r²SCAN predicts that Ag<sub>3</sub>RhPt<sub>5</sub> (space group Fmm2) has a density of states within about 0.4 eV of the Fermi energy of 1.134 states/eV per atom, a Voigt–Reuss–Hill shear modulus of 60.36 GPa, a VRH-averaged elastic modulus E of 164.3 GPa, an alloy formation enthalpy from the I4/mmm parent compounds Rh<sub>4</sub>Pt<sub>5</sub> and Ag<sub>4</sub>Pt<sub>5</sub> of 55.41 meV/atom, a Poisson's ratio ν<sub>H</sub> in the Hill approximation of 0.361 and a longitudinal wave speed c<sub>L</sub> in a polycrystal of 4.097 km s⁻¹.

HSE predicts that Ta<sub>2</sub>TiO<sub>6</sub> (space group P4<sub>2</sub>/mnm) has a density of states within about 0.4 eV of the Fermi energy of 0.206 states/eV per atom, a spin polarization near E<sub>F</sub> of 59.24 % and a maximum spin magnetic moment on a single atom of 0.945 μB.

SG4 gives Rh2ZnB (space group P21/m) a density of states within about 0.4 eV of the Fermi energy of 0.387 states/eV per atom.

optB86b-vdW gives MoPt<sub>2</sub> (space group Cmcm) a density of states within about 0.4 eV of the Fermi energy of 0.598 states/eV per atom.

r2SCAN-L predicts that Ag<sub>4</sub>Al<sub>3</sub> (space group R3m) (remark: doubtful) has a density of states within about 0.4 eV of the Fermi energy of 0.259 states/eV per atom.

OFR2 gives a neutral missing Pd atom (site 2 of 5) in Mg<sub>3</sub>Pd<sub>12</sub>Ag (space group P4/mmm) (32-site supercell) a density of states within about 0.4 eV of the Fermi energy of 0.849 states/eV per atom.

MS0 predicts that Ga replacing Si in CaAlSi (space group I4<sub>1</sub>md) (on 1 of 10 sublattice sites) has a density of states within about 0.4 eV of the Fermi energy of 0.350 states/eV per atom.

r²SCAN predicts that As replacing Se in Cu<sub>2</sub>PdGeSe<sub>4</sub> (space group I-42m) (on 1 of 16 sublattice sites) has a density of states within about 0.4 eV of the Fermi energy of 0.523 states/eV per atom.

HSE predicts that Mn<sub>3</sub>Al<sub>4</sub> (space group I4/mmm) has a density of states within about 0.4 eV of the Fermi energy of 0.282 states/eV per atom, a spin polarization near E<sub>F</sub> of -19.43 % and a maximum spin magnetic moment on a single atom of 3.502 μB.

r²SCAN predicts that W replacing Ni in Ni<sub>3</sub>In (space group P6<sub>3</sub>/mmc) (on 1 of 18 sublattice sites) has a density of states within about 0.4 eV of the Fermi energy of 0.878 states/eV per atom, a spin polarization near E<sub>F</sub> of -10.22 %, a total spin moment m<sub>s</sub> of the cell of 1.322 μB and a maximum spin magnetic moment on a single atom of 0.198 μB.

HSE predicts that W substituting for Cr (6-fold site) in Nb3Cr3C (space group Fd-3m) (1 in 12) (remark: doubtful: the average over energy may be far from the value at the Fermi level itself, and can even change the other way) has a density of states within about 0.4 eV of the Fermi energy of 0.354 states/eV per atom.

vdW-DF-cx gives a neutral interstitial O atom in Ti<sub>10</sub>CuSb<sub>5</sub> (space group C2) (32-site supercell) a density of states within about 0.4 eV of the Fermi energy of 0.883 states/eV per atom.

r²SCAN predicts that Pd replacing Si in Cr3Si-type Mo<sub>3</sub>Si (25% Pd substitution) has a density of states within about 0.4 eV of the Fermi energy of 0.511 states/eV per atom.

r2SCAN+rVV10 predicts that Cl replacing S in Sc<sub>2</sub>BiS (space group R-3m) (on 1 of 7 sublattice sites) has a density of states within about 0.4 eV of the Fermi energy of 0.463 states/eV per atom.

r2SCAN+rVV10 gives Ca5In (space group P4/mmm) a density of states within about 0.4 eV of the Fermi energy of 0.867 states/eV per atom.

GGA-PBEsol gives Au<sub>8</sub>ZnAl<sub>2</sub> (space group P-1) a density of states within about 0.4 eV of the Fermi energy of 0.249 states/eV per atom.

HSE gives Ti<sub>3</sub>Rh<sub>3</sub>Pt<sub>3</sub>CuPd<sub>2</sub> (space group P-1) a density of states within about 0.4 eV of the Fermi energy of 0.388 states/eV per atom and an alloy formation enthalpy from the Pmmm parent compounds TiRhPtPd and TiRhPtCu of -3.286 meV/atom.

vdW-DF3-opt2 gives Hf2TaSe3Te3 (space group P3m1) a density of states within about 0.4 eV of the Fermi energy of 0.375 states/eV per atom.

WC predicts that Ti4CrCN4 (space group C2/m) (remark: not the ground state) has a density of states within about 0.4 eV of the Fermi energy of 0.436 states/eV per atom, a spin polarization near E<sub>F</sub> of 9.48 % and a maximum spin magnetic moment on a single atom of 2.087 μB.

GGA-PBEsol gives a neutral Hf-on-Y antisite (site 1 of 2) in CaY<sub>2</sub>HfP<sub>4</sub> (space group P2/m) (32-site supercell) a density of states within about 0.4 eV of the Fermi energy of 0.167 states/eV per atom.

HSE predicts that Nb replacing Hf in HfPd<sub>4</sub>Al<sub>3</sub> (space group R-3m) (on 1 of 4 sublattice sites) has a density of states within about 0.4 eV of the Fermi energy of 0.364 states/eV per atom.

r2SCAN+SOC predicts that a neutral Ru vacancy (next to 8 Ru and 4 W) in W2Ru5Ir (space group I4/mmm) (32-atom cell) has a density of states within about 0.4 eV of the Fermi energy of 0.785 states/eV per atom.

HISS predicts that a neutral Zn-on-Cu antisite (14-fold site) in TaCu<sub>3</sub>Zn<sub>2</sub> (space group P4/mmm) (24-site supercell) has a density of states within about 0.4 eV of the Fermi energy of 0.280 states/eV per atom.

r2SCAN+rVV10 gives NbAu<sub>2</sub> (space group P6/mmm) a density of states within about 0.4 eV of the Fermi energy of 0.343 states/eV per atom.

GGA-PBEsol gives Cl replacing S in Cu<sub>3</sub>AlS<sub>4</sub> (space group I-42m) (on 1 of 16 sublattice sites) a density of states within about 0.4 eV of the Fermi energy of 0.575 states/eV per atom.

OFR2 predicts that Sc<sub>3</sub>Ru<sub>3</sub>Ge<sub>2</sub>Si (space group P-62m) has a density of states within about 0.4 eV of the Fermi energy of 0.310 states/eV per atom.

GGA-PBEsol gives Hf replacing vanadium (site 2 of 4) in CaV<sub>4</sub>O<sub>10</sub> (space group Pm) (on 1 of 8 sublattice sites) (remark: doubtful: the cell isn't fully relaxed) a density of states within about 0.4 eV of the Fermi energy of 0.227 states/eV per atom, a spin polarization near E<sub>F</sub> of 26.76 %, a total spin moment m<sub>s</sub> of the cell of 0.923 μB and a maximum spin magnetic moment on a single atom of 0.360 μB.

HSE06+D3(BJ) gives a neutral Ta-on-W antisite (site 1 of 2) in Ta<sub>2</sub>W<sub>2</sub>S<sub>5</sub>Se<sub>3</sub> (space group P3m1) (36-site supercell) a density of states within about 0.4 eV of the Fermi energy of 0.325 states/eV per atom.

r²SCAN gives rock salt LaTe a density of states within about 0.4 eV of the Fermi energy of 0.654 states/eV per atom, a Voigt–Reuss–Hill shear modulus of 23.39 GPa, a VRH-averaged elastic modulus E of 61.89 GPa, a c<sub>11</sub> of 143.9 GPa, a c<sub>12</sub> of 15.28 GPa and a c<sub>44</sub> of 9.98 GPa.

MS0 gives Mg<sub>4</sub>LaY (space group F-43m) a density of states within about 0.4 eV of the Fermi energy of 0.943 states/eV per atom.

GGA-PBEsol gives a neutral missing Ir atom (site 1 of 3) in Sr<sub>2</sub>Ir<sub>4</sub>InGe<sub>3</sub> (space group P-4m2) (30-site supercell) a density of states within about 0.4 eV of the Fermi energy of 0.481 states/eV per atom.

optB88-vdW predicts that a neutral missing Ca atom (4-fold site) in Ca<sub>5</sub>Ge<sub>3</sub> (space group I4/mcm) (32-site supercell) (remark: doubtful: the average over energy may be far from the value at the Fermi level itself, and can even change the other way) has a density of states within about 0.4 eV of the Fermi energy of 0.598 states/eV per atom.